DFT results

Q: What does r2SCAN-D4/SMD//B3LYP-D4 give for aqueous acid attack by H3O⁺ on cluster-modeled GaAs (Ga(OH)2(H2O)-AsH2) with hydrolytic Ga-As bond rupture (6 more waters included explicitly, 1 mol dm⁻³ etchant, proceeds by hydrolysis) (remark: this method missed its lab check; includes the metal's uptake of water; the metal may hold too few waters)?
A: The Gibbs free energy of association of the separated reactants into the reactant complex at 25 °C is -34.4 kJ mol⁻¹, the Gibbs energy of the first transition state relative to the separated reactants (3 H transfers, 25 °C) is 30.9 kJ/mol, the ΔG of INT relative to isolated reactants at 25 °C (bond uncleaved, no new non-water ligand on the metal) is -9.6 kJ mol⁻¹ and the Gibbs free energy of the product complex relative to the separated reactants at 25 °C is -21.0 kJ mol⁻¹.

Q: What does ωB97M-V/SMD//B3LYP-D4 give for hydrolysis of the Si–O bond in the SiO2 cluster model SiF3-OSi(OSiH3)3 by H2O in aqueous solution (model with 3 extra explicit waters, reacting associatively in pure water) (remark: this method missed its lab check)?
A: The Gibbs free energy of association of the separated reactants into the reactant complex at 25 °C is 11.4 kJ mol⁻¹, the free energy of the Si–O bond-forming transition state TS1 relative to the isolated reactants at 25 °C is 23.4 kJ mol⁻¹, the ΔG for forming the first intermediate, an adduct, from the separate reactants at 25 °C is 0.8 kJ mol⁻¹, the G(TS2) − G(separated reactants) for H transfer at 25 °C is 8.2 kJ mol⁻¹, the free energy of intermediate 2 (an adduct) with respect to the isolated reactants at 25 °C is -5.1 kJ mol⁻¹ and the G_rel of the 3rd TS (H transfer, T = 25 °C, zero at separated reactants) is 16.7 kJ mol⁻¹.